First-principles data

Task: estimate the r2SCAN+rVV10 result for Cu2HgSnTe2S2 in C2 (at 300 K).
Answer: phonon thermal conductivity along the a axis 1.5 W/(m K), κ$_{ph}$ ∥ b 1.6 W/(m K) and c-axis lattice thermal conductivity 1.7 W/(m K)